compound & space group & system & theory & remark & result \\
\hline
amorphous HfO₂ with 6.7 OH/nm² & - & reaction O-H* + Hf(MeCp)2Me(OMe) → O-Hf(MeCp)2(OMe)* + CH4 (Hf(MeCp)2Me(OMe) = methoxo(methyl)bis(methylcyclopentadienyl)hafnium) at a full inhibitor layer of trimethoxy(propyl)silane (bound by Si(nPr)(OMe)3 + H* → SiC5H13O2* + CH4O; 2.5 per nm²), less one molecule per cell,, 10 Pa gas pressure, 1.19 nm² cell & transition-state theory on HSE06-D3(BJ)//r2SCAN+rVV10 & not checked against measurements; a spectator ligand has slipped on or left its metal; one patch of a glass that a learned potential made; with estimated vibrations & log10 of the net rate per site in s⁻¹, ignoring competing reactions (150 °C) -15.5; log10 of the net rate per site in s⁻¹, ignoring competing reactions (250 °C) -13.4; log10 of the net rate per site in s⁻¹, ignoring competing reactions (350 °C) -12.0 \\
gaseous ZnMe(NMe2) & - & name: (dimethylamido)(methyl)zinc & binary-encounter-Bethe (BEB) theory on Hartree-Fock orbitals with an ωB97M-V threshold & not checked against measurements & peak total electron-impact ionization cross section 13.9 Å²; electron energy at the peak of the ionization cross section 77 eV \\
amorphous InGaZnO₄ generated with a cooling rate of 270 K/ps & - & In atom (bonded to 5 O at 2.14 to 2.20 Å), quenched structure 2, no defects & r2SCAN with semicore states & such values missed their lab check, which had only other elements; a learned potential made the glass & quadrupole coupling C_Q of ¹¹⁵In 336 MHz \\
interstitial Na in a-SiOₓ with stoichiometry parameter x = 1.75 & - & +1 charge state, average over supercells & r2SCAN+rVV10 on r2SCAN geometries & not checked against measurements; the glass is a bond-switching model & barrier to migrate 10 Å from its lowest site 0.65 eV \\
H-occupied O vacancy in amorphous In-Zn oxide with In:Zn = 2:1 & - & E_F at the conduction band edge, referenced to half the total energies of O₂ and H₂ & HSE06 & a learned potential made the glass; not checked against measurements & standard deviation over sites of the formation energy (charge +1) 0.26 eV \\
the midpoint of the slip by 1/6[11-2] on (111) in a random fcc Cu0.917Zn0.083 alloy & - & without segregation & RPBE on r2SCAN geometries & not checked against measurements & generalized stacking fault energy 142 mJ/m² \\
a regular Si-O bond near the interface of amorphous SiO2 on amorphous InGaZnO4 (model 2) & - & 2.1 Å into the amorphous SiO2 from interface 1, total charge 0, reaction: Si-O + H2 → Si-H + H-O & RPBE & one path at one site in one model; may include a change elsewhere in the stack; not checked against measurements & reverse barrier 0.97 eV \\
ligand dissociation (Al(CH₃CH(CH₂)CH₃)3Cl* → Al(CH₃CH(CH₂)CH₃)2Cl* + CH₃CH(CH₂)CH₃*) on the Al/Ir termination of IrAl(110) & - & - & RPBE//rev-vdW-DF2 & a bond is so stretched that an adsorbate may be little more than its pieces; the path may not begin at the reactant's pose; DFT didn't follow the whole path & activation barrier from the adsorbed reactant 0.30 eV \\
[Zn(C₈H₄O₄)(H₂O)₅] dissolved in water & - & octahedral, singlet, ligand bound by 1 carboxyl O; ligand, in any protonation state: phthalate & B3LYP-D4/C-PCM with 12 explicit outer waters & - & mean bond length from Zn to the ligand's carboxyl O 2.071 Å; mean bond length from Zn to water 2.147 Å; number of hydrogen bonds donated to the outer waters 7; number of hydrogen bonds accepted from the outer waters 7 \\
migration of the C atom deeper into RuAl at its Al-terminated (100) surface & - & C areal density 1.4 nm⁻², from the energetically preferred site in the top 2.15 Å to that 2.15–4.3 Å below the surface & RPBE + harmonic transition-state theory on rescaled rev-vdW-DF2 geometries and vibrations & not checked against measurements & log10 of the rate constant in s⁻¹ (200 °C) -1.0; log10 of the rate constant in s⁻¹ (300 °C) 1.5; log10 of the rate constant in s⁻¹ (400 °C) 3.2 \\
gas-phase dissociative electron attachment e⁻ + Ir(iPr-amd)(CO) → Ir(iPr-amd)⁻ (rearranged) + CO & - & iPr-amd: N,N'-diisopropylacetamidinato & PBE0-D3(BJ)//ωB97X-D3(BJ) & not checked against measurements; includes a large, rough spin-orbit shift; a ground state's spin is unsure & thermochemical threshold energy at 0 K 2.67 eV \\
the reaction Ni(Cp)* + H* → Ni* + CpH* on Al/Ni-terminated NiAl(110) & - & - & r2SCAN+rVV10//rev-vdW-DF2 & this method puts whole depositions too far uphill & reaction energy (each species adsorbed separately) 1.86 eV \\
Me-amd-covered Ru(0001) & - & 1.02 nm² cell, Me-amd: N,N'-dimethylacetamidinate & RPBE//rev-vdW-DF2 & not checked against measurements & mean formation energy per adsorbate (1.0 per nm², against CH4(g), NH3(g) and H2(g)) 4.89 eV; mean formation energy per adsorbate (2.0 per nm², against CH4(g), NH3(g) and H2(g)) 5.15 eV; mean formation energy per adsorbate (2.9 per nm², against CH4(g), NH3(g) and H2(g)) 5.38 eV; mean formation energy per adsorbate (3.9 per nm², against CH4(g), NH3(g) and H2(g)) 5.95 eV \\
AlN(0001) with 3/4 ML NH₂ and 1/4 ML NH₃ on the top-layer Al atoms & - & reaction NH2* + AcOH → OAc* + NH3 (AcOH = acetic acid), 1.00 nm² surface unit cell & r2SCAN+rVV10 & this method missed its lab check on barriers; a lower path may exist; the polar slab has an unscreened field & activation barrier (from the adsorbed state) 2.76 eV; transition-state energy (relative to the separated reactants) 2.13 eV; largest barrier from a minimum on the path itself 2.89 eV \\
sinoite (disilicon dinitride oxide) & - & (P_{Si} + Hᵢ) complex, charge +1, spin 1/2, about C1 symmetry, nucleus: N with 3 Si at 1.72 to 1.73 Å, 2.52 Å from the atom with the most spin & HSE06 & this charge is never the stable one & net p spin on the atom (in its PAW sphere) 0.023 electrons \\
amorphous multicomponent oxide with In, Ga and Zn cations in a mole ratio of 1:1:4 & - & O atom (bonded to 2 In and 2 Zn at 2.02 to 2.26 Å), quenched structure 1, no defects & r2SCAN with semicore states & such values missed their lab check; a learned potential made the glass & quadrupole coupling C_Q of ¹⁷O 4.10 MHz \\
displacement of H₂O from [Ru(H₂O)₆]³⁺ by C₂H₄N₄ to form [Ru(C₂H₄N₄)(H₂O)₅]³⁺ in aqueous solution & - & ligand, in any protonation state: 3-amino-1,2,4-triazole & PBE0-D3(BJ)/SMD//B3LYP-D4 with 12 explicit outer waters & the same calculation in ωB97M-V/SMD missed its lab check; the method's mean absolute error on like measurements is 2.2 log units & log10 of the binding constant at 25 °C 9.5 \\
gas-phase ligand-exchange reaction SiH₂Cl₂ + SiH₂I₂ → SiHCl₂I + SiH₃I & - & - & PBE0-D3(BJ)//ωB97X-D3(BJ) & not checked against measurements & activation enthalpy at 298 K (from separated reactants, singlet path) 152.6 kJ/mol \\
gaseous SeBr(NH2) & - & name: amidobromoselenium & CCSD(T)//ωB97X-D3(BJ) & not checked against measurements & vertical ionization energy 8.97 eV; adiabatic ionization energy 8.66 eV; vertical electron affinity 0.15 eV; adiabatic electron affinity (the anion is in loosely held pieces) 1.86 eV; anion vertical detachment energy (the anion is in loosely held pieces) 4.01 eV \\
Cu(111) (clean surface) & - & ordered monolayer of the alcohol C12H26O (R-OH → RO* + ½ H2, R = dodecyl), molecules packed at 4.55 per nm², 1 to a cell & r2SCAN+rVV10 on rev-vdW-DF2 geometries & not checked against measurements & reaction energy per molecule (from the uncoated surface and the gas, negative if favourable) -1.35 eV; work function of the uncoated surface 4.94 eV \\
gas-phase reaction SiMe3(OCH2CF3) → SiMe3 + OCH2CF3 & - & - & a collision-limit estimate on PBE0-D3(BJ) & not checked against measurements & log10 of an upper bound on the high-pressure rate constant in s⁻¹ (200 °C) -32.1; log10 of an upper bound on the high-pressure rate constant in s⁻¹ (300 °C) -23.0; log10 of an upper bound on the high-pressure rate constant in s⁻¹ (400 °C) -16.7 \\
SiC & P63mc & N on C's site at the stacking fault (4,1) on (0001), 4H polytype, Zhdanov numbers counted towards the Si face, charge +1, relative to its hexagonal site in the bulk on the polar fault's lower-energy side & HSE06 on r2SCAN geometries (VASP) & not checked against measurements; uncertain by about 0.005 eV from the potential step across the fault & site energy (0.3 Å from the fault's middle towards the anion face, in cubic stacking) 0.095 eV; site energy (2.2 Å from the fault's middle towards the cation face, in cubic stacking) 0.178 eV; site energy (2.8 Å from the fault's middle towards the anion face, in cubic stacking) 0.036 eV \\
hexagonal tungsten carbide & - & - & r2SCAN + spin-orbit coupling & not checked against measurements & electron-phonon coupling constant λ 0.157; transport electron-phonon coupling constant λ_tr (along a) 0.167; transport electron-phonon coupling constant λ_tr (along c) 0.160; logarithmic average phonon energy ω_log 43.0 meV \\
H-free amorphous silicon oxycarbide with 9 at.% C (Si₄₂C₁₀O₆₄ model) & - & reaction Si-C + H2O → Si-OH + H-C of one molecule with one Si-C bond, bond with min. E_TS among those tested & r2SCAN+rVV10 & barely checked against measurements; the glass is a bond-switching model; probably about 0.2 eV too low, to judge by coupled cluster on molecules & activation barrier (from the molecule's lowest state beside the bond) 0.74 eV \\
O vacancy near the o-Hf₀.₅Zr₀.₅O₂(100)/a-SiO₂ interface & - & 2-coordinated site (all Si) in amorphous SiO₂, 3.0 Å away from interface 1 & HSE06 & one site in one model; this method missed its lab check; includes rebonding & mass-weighted displacement ΔQ between the charge states (+2/0) 14.4 amu^½ Å \\
OH-terminated α-cristobalite SiO₂(101) with 4.9 single Si-OH groups per nm² & - & band of the bend of OH bonded to Si (the 3rd highest in wavenumber of 3 such; one mode per cell) at the reacting site after the step O-H* + Mo(NtBu)2(NMe2)2 → O-Mo(NtBu)2(NMe2)* + HNMe2, 1.6 nm² supercell & PBEsol & not checked against measurements; the product may have lower forms; less sure, as it couples to atoms that were held & infrared intensity (per cell, field normal to the surface) 11 km/mol \\
interstitial H atom in the vicinity of the a-Al₂O₃/a-InGaZnO₄ interface & - & d = 4.7 Å from interface 1 into a-InGaZnO₄, bonding: 1 O (q = +1), 1 In + 1 Zn (q = -1), E_F = VBM of a-InGaZnO₄, reference: molecular H₂ & r2SCAN & one site in one model; its depth differs with its charge; not checked against measurements & formation energy (charge -1) 2.46 eV \\
amorphous Al₂O₃ with 7.2 OH/nm² & - & Mo(CO)6 adsorbed on a full inhibitor layer of (dimethylamino)trimethylsilane (bound by SiMe3(NMe2) + H* → SiC3H9* + C2H7N; 2.7 per nm²), less one molecule per cell,, 1.11 nm² surface unit cell & transition-state theory on HSE06-D3(BJ)//r2SCAN+rVV10 & not checked against measurements; one patch of a glass that a learned potential made; the slab has a lower form; with estimated vibrations & Arrhenius activation energy of molecular desorption (250 °C) 0.63 eV; log10 of the rate constant of molecular desorption in s⁻¹ (150 °C) 8.9; log10 of the rate constant of molecular desorption in s⁻¹ (250 °C) 10.3; log10 of the rate constant of molecular desorption in s⁻¹ (350 °C) 11.3 \\
one adsorbed Co atom on an Rh(111) substrate & - & - & RPBE & the same calculation in r2SCAN+rVV10 missed its lab check on barriers & hopping diffusion barrier in the easiest direction 0.159 eV \\
Si(001)-(2×1)-Cl surface with the in-plane lattice strained −1.5% from its unstrained value & - & reaction Ge (second layer) + Si (top layer) → Ge (top layer) + Si (second layer) (direct exchange between the top two layers; the two bonded atoms swap places directly, with no adatom or vacancy to help), surface cell area 2.29 nm² & r2SCAN+rVV10 & not checked against measurements & reaction energy 0.35 eV \\
the gas-phase dissociative electron attachment e⁻ + WCl4(NH2) → WCl3(NH2) + Cl⁻ & - & - & B2GP-PLYP-D3(BJ)//ωB97X-D3(BJ) & not checked against measurements & thermochemical threshold energy at 0 K -0.04 eV \\
CaSi & Cmcm & interstitial Si & PBEsol + transition-state theory with r2SCAN vibrations & the same calculation in r2SCAN missed its lab check on diffusion in compounds; a lower path may exist & log10 of the defect's own diffusion coefficient in cm²/s at 300 °C (along c) -3.6 \\